Crystal	Symmetry	Case	Method	E_surf [J/m2]
Fe4Pt5	I4/mmm	(110) surface, 17.0 Å film	DFT (PBEsol)	2.61